Simulation summary

Q: What does transition-state theory on r2SCAN+rVV10 give for the reaction O-H* + AlMe2(OiPr) → O-AlMe(OiPr)* + CH4 (first ligand exchange) on chlorinated α-Al2O3(0001) with surface densities of 5.1 nm⁻² terminal Cl and 5.1 nm⁻² bridging OH (periodic surface cell, 1.37 nm²) (remark: this method missed its lab check on barriers)?
A: The log10 of the rate constant of crossing the barrier in s⁻¹ (from the adsorbed state, 100 °C) is -3.4, the log10 of the rate constant of crossing the barrier in s⁻¹ (from the adsorbed state, 200 °C) is -0.2, the log10 of the rate constant of crossing the barrier in s⁻¹ (from the adsorbed state, 300 °C) is 1.8 and the log10 of the rate constant of crossing the barrier in s⁻¹ (from the adsorbed state, 400 °C) is 3.3.

Task: estimate the r2SCAN+rVV10 result for the reaction AsH2C(CH3)3(g) + CH3* → AsHC(CH3)3* + CH4(g) (exchange with a surface group; the molecule's H atom bonds to the surface group's C atom, and the rest of the molecule stays on the surface) at a surface Ga atom on otherwise clean GaP(001)-2×4 with mixed dimers (a neighbouring P bears H, 2.36 nm² cell) (remark: not checked against measurements; the barrier may be largely the molecule's release from another site).
Answer: activation barrier (from the adsorbed state) 1.84 eV, transition-state energy (relative to the separated reactants) 0.82 eV and reverse barrier (from the adsorbed products) 2.22 eV

Task: estimate the optB88-vdW on rev-vdW-DF2 geometries result for an ordered monolayer of the phosphonic acid C4H11O3P (R-PO(OH)2 → RPO3H* + ½ H2, R = butyl) on bare Ti(0001) (remark: not checked against measurements; r2SCAN+rVV10's magnetism here may be an artefact; a small difference, which magnifies errors; at one density or more, without spin, though the layer may be magnetic; at one density or more, a packing that reacted further is lower, so the layer may not last).
Answer: reaction energy per added molecule (on going from 3.37 to 3.85 per nm², negative if favourable) -3.8 eV

Q: What does B2GP-PLYP-D3(BJ)//ωB97X-D3(BJ) give for the gas-phase dipolar dissociation e⁻ + NbF5(py) → NbF5⁻ + py⁺ + e⁻ (py: pyridine) (remark: not checked against measurements)?
A: The thermochemical threshold energy at 0 K is 8.66 eV.